rVV10 gives AgH4MoNS4 [I-4] a formation energy of -0.44 eV/atom.
r2SCAN+rVV10 gives Rb3YBr6 [R-3] a formation energy of -2.26 eV/atom.
PBEsol+D3 predicts that SrMg2P2 [P-3m1] has a formation energy of -1.03 eV/atom.
PBEsol gives Sn2ZnN [C2/m] a formation energy of 0.31 eV/atom.